First-principles data

Task: estimate the r²SCAN+U+rVV10 result for Mn<sub>2</sub>CsGeI<sub>8</sub> in C2/m, no. 12.
Answer: spin polarisation of the current 34 %

Task: estimate the r2SCAN meta-GGA result for Ni3Ge2 in R-3m.
Answer: cell volume per atom 12.9 Å³ per atom

Task: estimate the r²SCAN+rVV10 result for C<sub>7</sub>H<sub>4</sub>FeN<sub>3</sub>O<sub>2</sub>S<sub>2</sub> in P-1, no. 2.
Answer: average partial charge on iron by Bader partitioning 1.23 e, average partial charge on carbon by Bader partitioning 0.06 e, average partial charge on oxygen by Bader partitioning -0.43 e, average partial charge on nitrogen by Bader partitioning -0.42 e, average partial charge on hydrogen by Bader partitioning 0.07 e and average partial charge on sulfur by Bader partitioning 0.09 e

Q: What does r2SCAN meta-GGA give for GaRh<sub>4</sub>Mn<sub>3</sub> in I4/mmm, no. 139?
A: The formation energy from the elements is -0.55 eV atom⁻¹.